{"formula": "Ti₃WC₄", "sg": "R3̄m, rhombohedral", "xc": "GFN1-xTB (tight binding)", "average volume per atom [A^3/atom]": 9.6}